| Crystal | Symmetry | Case | Functional | Remark | Result |
|---|---|---|---|---|---|
| diamond cubic Si | Fd-3m | C on Si's site next to Zn on Si's site, charge 0, C3v symmetry, local vibrational mode: the highest of 2, 2-fold degenerate | HSE06 at r2SCAN's lattice | another spin is lower in r2SCAN | ω_harm (64-site cell, 1 k-point) 665 cm⁻¹ |
| α-cristobalite SiO2(101) with 4.9 single silanols per nm² | - | band of the Si-O stretch of OH bonded to Si (mixed with the bend of OH bonded to Si; motion of the slab's own bonds; 4 modes per cell) at the reacting site before the step O-H* + RuCp2 → O-Ru(C5H5)* + CpH, 1.6 nm² cell | rev-vdW-DF2 | such values missed their lab check in r2SCAN+rVV10 | mean harmonic wavenumber weighted by IR intensity 893 cm⁻¹ |